Computed values

HSE06 on r²SCAN geometries run on amorphous-phase Ga2O3, Ga atom (bonded to 4 O; 2.54 Å from the defect) at an O vacancy holding two H (charge +2; as one H on metal and a hydroxyl; the missing O was bonded to 3 Ga; nearest metals Ga at 1.8 Å, Ga at 1.9 Å, Ga at 2.4 Å, Ga at 3.1 Å and Ga at 3.5 Å) (remark: such values missed their lab check; a learned potential made the glass) finished: ⁷¹Ga quadrupole coupling constant (C_Q) = 8.4 MHz
DFT-r2SCAN run on amorphous-phase InGaZnO4, Ga atom (bonded to 4 O at 1.82 to 1.94 Å), undefected host, quenched structure no. 4 (remark: such values missed their lab check; a learned potential made the glass) finished: ⁷¹Ga quadrupole coupling constant (C_Q) = 24.7 MHz, η_Q = 0.46
HSE06 on r²SCAN geometries run on amorphous In-Ga-Zn oxide (In:Ga:Zn = 1:3:2), Ga atom (bonded to 5 O; to 6 O without the defect; 3.88 Å from the defect) at interstitial H (charge -1; as a hydroxyl; nearest metals Ga at 2.4 Å, Zn at 2.7 Å, Ga at 2.9 Å, In at 3.1 Å and In at 3.2 Å) (remark: such values missed their lab check; a learned potential made the glass; metals trap two of the electrons, and in HSE06 such forms are almost never as stable as charge +1; includes a lasting rearrangement of the glass) finished: ⁷¹Ga quadrupole coupling constant (C_Q) = 16.5 MHz
LAK on r²SCAN geometries run on amorphous oxide with a metal composition of In:Ga:Zn = 2:2:1, Ga atom (bonded to 4 O; 3.99 Å from the defect) at interstitial H (charge -1; as H on metal; nearest metals In at 1.8 Å, Ga at 2.7 Å, In at 2.9 Å, Ga at 3.3 Å and Ga at 3.7 Å) (remark: such values missed their lab check; a learned potential made the glass; usually not the lowest form at this charge; includes a lasting rearrangement of the glass) finished: ⁷¹Ga quadrupole coupling constant (C_Q) = 16.0 MHz
LAK on r²SCAN geometries run on amorphous In-Ga-Zn oxide (In:Ga:Zn = 2:1:2), Ga atom (bonded to 6 O; 3.96 Å from the defect) at an O vacancy (charge 0; the missing O was bonded to 1 In and 2 Ga; nearest metals Ga at 1.2 Å, In at 1.9 Å, Ga at 2.1 Å, Ga at 3.3 Å and Zn at 3.4 Å) (remark: such values missed their lab check; a learned potential made the glass; it may ionize in a larger cell) finished: ⁷¹Ga quadrupole coupling constant (C_Q) = 12.4 MHz
DFT-r2SCAN run on amorphous indium-gallium oxide (1:1 In:Ga), Ga atom (bonded to 4 O at 1.83 to 1.91 Å), undefected host, quenched structure no. 2 (remark: such values missed their lab check; a learned potential made the glass) finished: ⁷¹Ga quadrupole coupling constant (C_Q) = -19.8 MHz, η_Q = 0.48
HSE06 on r²SCAN geometries run on amorphous oxide with a metal composition of In:Ga:Zn = 1:1:2, Ga atom (bonded to 4 O at 1.83 to 1.87 Å), undefected host, quenched structure no. 6 (remark: such values missed their lab check; a learned potential made the glass) finished: ⁷¹Ga quadrupole coupling constant (C_Q) = -15.6 MHz
HSE06 on r²SCAN geometries run on amorphous oxide with a metal composition of In:Ga:Zn = 3:1:1, Ga atom (bonded to 4 O; 3.38 Å from the defect) at interstitial H (charge +1; as a hydroxyl; nearest metals In at 2.4 Å, In at 2.8 Å, Zn at 2.8 Å, In at 2.8 Å and In at 2.9 Å) (remark: such values missed their lab check; a learned potential made the glass) finished: ⁷¹Ga quadrupole coupling constant (C_Q) = 24.0 MHz
HSE06 on r²SCAN geometries run on amorphous In-Ga oxide (In:Ga = 1:2), Ga atom (neighbours O at 1.83, 1.85, 1.94 and 2.15 Å; H at 1.67 Å; nearest metal Ga at 2.90 Å; 1.64 Å from the defect) at an O vacancy holding two H (charge 0; as two H on metals; the missing O was bonded to 4 Ga; nearest metals Ga at 1.6 Å, Ga at 2.1 Å, Ga at 2.3 Å, Ga at 2.3 Å and Ga at 3.2 Å) (remark: such values missed their lab check; a learned potential made the glass) finished: ⁷¹Ga quadrupole coupling constant (C_Q) = -24.4 MHz, η_Q = 0.36
LAK on r²SCAN geometries run on amorphous oxide with a metal composition of In:Ga:Zn = 1:2:1, Ga atom (bonded to 5 O; 2.39 Å from the defect) at interstitial H (charge +1; as a hydroxyl; nearest metals Ga at 2.4 Å, Ga at 2.4 Å, Zn at 2.4 Å, Ga at 2.7 Å and Zn at 2.9 Å) (remark: such values missed their lab check; a learned potential made the glass; the sign means little, as η is near 1) finished: ⁷¹Ga quadrupole coupling constant (C_Q) = -5.0 MHz